compound & space group & theory & remark & top optical phonon [cm⁻¹] \\
\hline
MgPt4Zn3 & I4/mmm & DFT (PBEsol) & without LO-TO splitting & 318 \\
FeNiPt6 & I4/mmm & SevenNet-0 (machine-learned potential) & without LO-TO splitting & 233 \\
Tl2InBr4Cl & I4mm & PET-OMat-S (machine-learned potential) & doubtful: it relaxed to a cell whose proportions differ from the given one's by over 8%; without LO-TO splitting & 294 \\
CaMnWO6 & P312 & MACE-MPA-0 (machine-learned potential) & without LO-TO splitting & 726 \\
CaMnF6 & Fm-3m & DFT (PBEsol) & without LO-TO splitting & 651 \\
CrFe2S4 & Cm & MACE-MPA-0 (machine-learned potential) & without LO-TO splitting & 352 \\
L21 MnPd2Sb & - & DFT (PBEsol) & without LO-TO splitting & 165 \\
Re5Ag3 & Cmm2 & PET-MAD-S 1.6 (machine-learned potential) & without LO-TO splitting & 190 \\
Cr3Fe & Pm-3n & DFT (PBEsol) & doubtful; without LO-TO splitting & 302 \\
Hf4Fe3Zn & P4/mmm & DFT (PBEsol) & without LO-TO splitting & 235 \\
Ba2IrZnO6 & Fm-3m & MACE-MPA-0 (machine-learned potential) & without LO-TO splitting & 657 \\
C6H16ClIN2Zn & C2/c & r²SCAN+D3(BJ) & without LO-TO splitting & 3152 \\